PET-MAD-S 1.6 (machine-learned potential) gives RaPtBr<sub>5</sub>Cl in Cm, monoclinic a highest Γ-point phonon frequency of the simulation cell of 271.0 cm-1 and an enthalpy of mixing ΔH<sub>mix</sub> from the R-3m end members RaPtCl<sub>6</sub> and RaPtBr<sub>6</sub> of 3.284 meV atom⁻¹.

SevenNet-l3i5 (machine-learned potential) gives Sb<sub>Ge</sub> in La<sub>3</sub>GeSe<sub>2</sub> in C2/m, monoclinic (1 out of 5) an energy of substitution of -0.54 eV.

v2-sregTM predicts that the Sr<sub>2</sub>MgZn (11-20) surface in R3m, rhombohedral (film thickness 9.5 Å) has an electron work function of 2.97 eV.

DFT (r2SCAN) predicts that the TaRuCoGa (110) surface in F-43m, cubic (film thickness 4.3 Å) (remark: doubtful) has an electron work function of 4.47 eV.

DFT (r2SCAN) predicts that Sb<sub>Se</sub> (site 1 of 2) in MgCd<sub>7</sub>Se<sub>3</sub>Te<sub>5</sub> in Cm, monoclinic (1 out of 6) has a computed largest gap near E<sub>F</sub> of 0.918 eV and a computed ε(lowest unoccupied) − ε(highest occupied) of 0.000 eV.

hybrid DFT (HSE06) gives Cd<sub>Si</sub> in monoclinic strontium orthosilicate (1 out of 4) (remark: doubtful: two programs disagree under PBEsol) a computed largest gap near E<sub>F</sub> of 2.402 eV, a computed ε(lowest unoccupied) − ε(highest occupied) of 1.983 eV, a cell spin magnetic moment of 2 μ_B and a max. atomic spin moment m<sub>s</sub> of 0.664 μ_B.

hybrid DFT (HSE06) gives Zr<sub>2</sub>CuSi<sub>4</sub> in Cmcm, orthorhombic an electronic DOS in a window of about ±0.4 eV centered on the Fermi energy of 0.223 states/eV per atom.

DFT (r2SCAN) gives the WMo<sub>2</sub>O<sub>6</sub> (001) surface in P4<sub>2</sub>/mnm, tetragonal (film thickness 4.0 Å) a mean nearest-neighbour (NN) spacing of 1.952 angstrom, a film thickness measured between the outermost atomic centers of 2.546 angstrom and a shortest interatomic distance of 1.935 angstrom.

HISS predicts that the (10-10) surface of La3AuGa3Ge2 in P-62m (6.3 Å film) (remark: doubtful: it includes the strain energy of another functional's geometry) has a surface energy γ of 0.84 J m⁻².

hybrid DFT (HSE06) predicts that Cs<sub>3</sub>KAg<sub>2</sub>Sb<sub>2</sub> in Pm, monoclinic has a computed largest gap near E<sub>F</sub> of 1.625 eV and a computed ε(lowest unoccupied) − ε(highest occupied) of 1.625 eV.

DFT (r2SCAN) predicts that the Mg<sub>4</sub>Pd<sub>5</sub>Au (101) surface in P4/mmm, tetragonal (film thickness 12.6 Å) has a mean nearest-neighbour (NN) spacing of 2.665 angstrom, a film thickness measured between the outermost atomic centers of 11.69 angstrom and a shortest interatomic distance of 2.566 angstrom.

DFT (PBEsol) gives the Nb<sub>5</sub>Cr<sub>4</sub>Al (101) surface in P4/mmm, tetragonal (film thickness 12.2 Å) an electron work function of 4.01 eV.